Relaxed structures from a DFT study of these cases:
- H2O adsorbed on a full inhibitor layer of 1-hexyne (bound by BuCCH → C6H9* + ½ H2; 6.1 per nm²) on bare Cu(111)
- the reaction C6H9* + H2O → BuCCH + OH* at a full inhibitor layer of 1-hexyne (bound by BuCCH → C6H9* + ½ H2; 6.1 per nm²) on bare Cu(111)

They can include metastable forms and reference structures, such as a clean host or a free molecule. Learned potentials proposed many of the starting structures, and made any amorphous part.

A molecule (C6H10), relaxed in r2SCAN+rVV10:
16
C6H10
C -2.002 -0.415 -2.996
C -1.555 0.102 -2.007
C -0.99 0.689 -0.807
C 0.037 -0.22 -0.121
C 0.614 0.41 1.139
C 1.636 -0.488 1.823
H -1.798 0.922 -0.104
H -0.52 1.645 -1.059
H -0.439 -1.175 0.123
H 0.84 -0.447 -0.827
H -0.201 0.639 1.834
H 1.077 1.37 0.884
H 2.473 -0.705 1.156
H 1.188 -1.441 2.11
H 2.039 -0.023 2.723
H -2.401 -0.864 -3.871

A slab (C48Cu108H73O), relaxed in r2SCAN+rVV10 with the first 54 atoms held:
230
Lattice="13.0813 0 0 -6.5407 11.3288 0 0 0 30" pbc="T T F"
Cu 2.907 0 6
Cu 7.267 0 6
Cu 11.628 0 6
Cu 0.727 1.259 6
Cu 5.087 1.259 6
Cu 9.448 1.259 6
Cu -1.454 2.518 6
Cu 2.907 2.518 6
Cu 7.267 2.518 6
Cu 0.727 3.776 6
Cu 5.087 3.776 6
Cu 9.448 3.776 6
Cu -1.454 5.035 6
Cu 2.907 5.035 6
Cu 7.267 5.035 6
Cu -3.634 6.294 6
Cu 0.727 6.294 6
Cu 5.087 6.294 6
Cu -1.454 7.552 6
Cu 2.907 7.552 6
Cu 7.267 7.552 6
Cu -3.634 8.811 6
Cu 0.727 8.811 6
Cu 5.087 8.811 6
Cu -5.814 10.07 6
Cu -1.454 10.07 6
Cu 2.907 10.07 6
Cu 1.454 0 8.056
Cu 5.814 0 8.056
Cu 10.174 0 8.056
Cu -0.727 1.259 8.056
Cu 3.634 1.259 8.056
Cu 7.994 1.259 8.056
Cu 1.454 2.518 8.056
Cu 5.814 2.518 8.056
Cu 10.174 2.518 8.056
Cu -0.727 3.776 8.056
Cu 3.634 3.776 8.056
Cu 7.994 3.776 8.056
Cu -2.907 5.035 8.056
Cu 1.454 5.035 8.056
Cu 5.814 5.035 8.056
Cu -0.727 6.294 8.056
Cu 3.634 6.294 8.056
Cu 7.994 6.294 8.056
Cu -2.907 7.552 8.056
Cu 1.454 7.552 8.056
Cu 5.814 7.552 8.056
Cu -5.087 8.811 8.056
Cu -0.727 8.811 8.056
Cu 3.634 8.811 8.056
Cu -2.907 10.07 8.056
Cu 1.454 10.07 8.056
Cu 5.814 10.07 8.056
Cu 2.18 1.251 10.084
Cu 6.528 1.252 10.097
Cu 10.869 1.255 10.117
Cu -0.021 2.522 10.102
Cu 4.361 2.513 10.112
Cu 8.729 2.502 10.137
Cu 2.168 3.759 10.135
Cu 6.535 3.763 10.127
Cu 10.891 3.764 10.132
Cu -0.01 5.03 10.071
Cu 4.347 5.032 10.065
Cu 8.711 5.025 10.066
Cu -2.181 6.286 10.122
Cu 2.176 6.282 10.12
Cu 6.536 6.289 10.123
Cu -0.011 7.536 10.123
Cu 4.349 7.537 10.118
Cu 8.71 7.54 10.125
Cu -2.191 8.803 10.062
Cu 2.172 8.808 10.065
Cu 6.533 8.803 10.066
Cu -4.365 10.063 10.138
Cu 0.004 10.061 10.128
Cu 4.361 10.059 10.128
Cu -2.183 11.316 10.118
Cu 2.196 11.318 10.109
Cu 6.518 11.304 10.1
Cu 0.706 1.252 12.063
Cu 5.139 1.255 12.141
Cu 2.85 2.537 12.145
Cu 5.08 3.791 12.146
Cu 7.272 5.056 12.149
Cu -3.625 6.306 12.144
Cu 0.727 6.284 12.149
Cu 5.096 8.787 12.148
Cu 2.932 10.024 12.138
Cu -1.428 10.065 12.133
Cu 0.741 11.278 12.135
Cu 11.61 2.522 12.167
Cu 7.237 2.573 12.154
Cu 0.71 3.753 12.191
Cu 9.449 3.802 12.164
Cu -1.441 5.034 12.154
Cu 2.901 5.022 12.157
Cu 5.085 6.295 12.15
Cu 2.898 7.535 12.161
Cu -1.462 7.555 12.172
Cu 7.261 7.566 12.173
Cu -3.629 8.801 12.16
Cu 0.737 8.78 12.158
Cu -5.82 10.087 12.163
Cu -3.692 11.289 12.157
Cu 5.076 11.319 12.17
Cu 9.401 1.226 12.321
O 3.628 1.257 13.504
C 11.141 1.121 13.632
C 7.738 1.186 13.583
C 0.093 4.924 13.599
C 4.44 4.902 13.587
C 8.813 4.945 13.59
C -2.083 8.707 13.596
C 2.266 8.665 13.597
C 6.61 8.696 13.599
H 3.457 1.438 14.433
C 7.162 1.89 14.439
C 10.931 1.927 14.554
C -0.135 5.619 14.601
C 4.205 5.616 14.575
C 8.525 5.64 14.577
C 2.045 9.297 14.639
C -2.304 9.406 14.597
C 6.351 9.387 14.597
H 5.457 2.658 15.368
C 6.539 2.583 15.55
H 6.896 3.623 15.562
H -1.994 3.724 15.608
C 10.598 2.746 15.7
H 9.517 2.948 15.672
H 4.494 7.327 15.727
H 0.039 7.384 15.693
H 8.608 7.419 15.659
H -3.635 10.527 15.746
H 2.252 11.045 15.748
H -1.99 11.148 15.696
H 6.492 11.168 15.675
C -0.423 6.392 15.79
C 3.927 6.385 15.767
C 8.181 6.411 15.754
H -1.506 6.579 15.838
H 7.092 6.557 15.779
H 2.87 6.68 15.765
C 1.765 10.063 15.834
C -2.578 10.221 15.761
C 6.041 10.172 15.774
H 4.957 10.35 15.807
H 0.687 10.275 15.871
H 6.424 0.882 16.874
C 6.813 1.906 16.9
H 7.896 1.81 17.036
C 10.981 2.076 17.026
H 5.326 5.333 17.023
C 4.267 5.612 17.048
H 9.746 5.678 17.047
H 7.589 9.36 17.04
H 10.547 1.069 17.054
H -1.013 1.94 17.056
H -0.341 4.686 17.111
H 3.706 4.67 17.052
H 8.287 4.716 17.082
H 1.14 5.617 17.064
C 0.048 5.71 17.083
C 8.652 5.748 17.055
H 6.067 8.505 17.141
H -2.801 8.561 17.123
H 3.282 9.199 17.105
H -1.199 9.266 17.115
C 2.2 9.369 17.13
C -2.266 9.516 17.087
C 6.504 9.508 17.076
H 1.739 8.377 17.179
H 5.123 2.71 17.96
C 6.211 2.653 18.081
H 6.565 3.69 18.071
H 4.421 0.002 18.228
C 10.523 2.862 18.246
H 9.436 2.988 18.208
H -2.143 3.875 18.205
C 3.968 6.397 18.316
C -0.394 6.464 18.33
C 8.183 6.488 18.299
H -1.486 6.569 18.318
H 7.09 6.573 18.274
H 2.906 6.665 18.333
H 4.512 7.349 18.293
H 0 7.487 18.297
H 8.56 7.517 18.276
C 6.128 10.313 18.312
C -2.633 10.364 18.296
H 5.046 10.489 18.31
H -3.706 10.59 18.265
H 2.282 11.167 18.305
H -6.491 11.305 18.252
C 1.827 10.171 18.368
H 0.743 10.341 18.371
C 6.553 2.015 19.421
H 6.181 0.989 19.479
H 10.481 1.196 19.636
H 7.636 1.977 19.571
H -1.081 2.087 19.634
C 10.916 2.197 19.558
H 3.783 4.684 19.633
H 5.394 5.398 19.613
C 4.326 5.632 19.582
C 0.045 5.785 19.62
C 8.615 5.81 19.592
C 6.535 9.63 19.61
C -2.284 9.684 19.613
H -0.369 4.775 19.691
H 8.214 4.794 19.656
H 1.134 5.697 19.667
H 9.705 5.733 19.653
H 6.065 8.646 19.701
H -2.795 8.721 19.704
H 3.326 9.336 19.698
H -5.464 9.478 19.655
H -1.21 9.489 19.681
C 2.244 9.494 19.666
H 1.769 8.514 19.769
H 6.119 2.575 20.252
H 10.576 2.776 20.419
H 4.084 6.205 20.48
H -0.283 6.343 20.499
H 8.269 6.362 20.468
H 1.968 10.092 20.537
H 6.245 10.22 20.482
H -2.568 10.296 20.472
